Calculated properties

rhombohedral GaCdSbTe in R3m, neutral V_Cd
functional: r2SCAN+rVV10
change in total cell magnetization due to one vacancy: 0.00 μB

monoclinic Mo3S7Cl4 in P21/c, neutral V_Mo
functional: r2SCAN+rVV10
change in total cell magnetization due to one vacancy: 0.00 μB

orthorhombic PdBaS2 in Cmcm, neutral V_Pd
functional: r2SCAN+rVV10
change in total cell magnetization due to one vacancy: 0.00 μB

monoclinic InZnAgSe3 in Cm, neutral V_Zn
functional: r2SCAN
change in total cell magnetization due to one vacancy: 0.07 μB

hexagonal GaIrMg2 in P63/mmc, neutral V_Mg
functional: r2SCAN
change in total cell magnetization due to one vacancy: 0.00 μB

rhombohedral ScAgSe2 in R3m, neutral V_Ag
functional: r2SCAN
change in total cell magnetization due to one vacancy: 0.00 μB

ScMoO4 in P-1, neutral O vacancy
functional: r2SCAN
change in total cell magnetization due to one vacancy: 2 μB

orthorhombic TaHfSi in Fmmm, neutral V_Hf
functional: r2SCAN
change in total cell magnetization due to one vacancy: 0.00 μB

tetragonal AgKO in I4/mmm, neutral V_O
functional: r2SCAN
change in total cell magnetization due to one vacancy: 0.00 μB

orthorhombic CrY2SbO7 in Imma, neutral V_O
functional: r2SCAN
change in total cell magnetization due to one vacancy: 0.00 μB

MgZn2S3 in Cmc21, neutral Zn vacancy
functional: r2SCAN
change in total cell magnetization due to one vacancy: 0.00 μB

Ba2PbGeO5 in P21, neutral O vacancy
functional: r2SCAN
change in total cell magnetization due to one vacancy: 0.00 μB

orthorhombic AgPS in Pnma, neutral V_Ag
functional: r2SCAN
change in total cell magnetization due to one vacancy: 0.00 μB

perovskite RhLaO3, neutral V_O
functional: r2SCAN
change in total cell magnetization due to one vacancy: 0.00 μB

R-Nb2O5 in C2/m, neutral Nb vacancy
functional: r2SCAN
change in total cell magnetization due to one vacancy: 1 μB

orthorhombic GaTi3N in Cmcm, neutral V_N
functional: r2SCAN
change in total cell magnetization due to one vacancy: 0.00 μB

orthorhombic TlGeS2 in Pnma, neutral V_S
functional: r2SCAN
change in total cell magnetization due to one vacancy: 0.00 μB

orthorhombic InB3O6 in Ibam, neutral V_O
functional: r2SCAN
change in total cell magnetization due to one vacancy: 0.00 μB

LaNiB3O7 in Cmme, neutral O vacancy
functional: r2SCAN+U
change in total cell magnetization due to one vacancy: 0.00 μB

AgZn2InTe4 in I-4, neutral Ag vacancy
functional: r2SCAN+rVV10
change in total cell magnetization due to one vacancy: 0.00 μB

Li2ZnGeO4 in Pc, neutral O vacancy
functional: HSE06
change in total cell magnetization due to one vacancy: 0.00 μB

tetragonal HgAg2GeTe4 in I-4, neutral V_Ge
functional: r2SCAN+rVV10
change in total cell magnetization due to one vacancy: 0.00 μB

trigonal GeSiO4 in P3121, neutral V_O
functional: r2SCAN
change in total cell magnetization due to one vacancy: 0.00 μB

bixbyite In2O3, neutral V_O
functional: r2SCAN
change in total cell magnetization due to one vacancy: 0.00 μB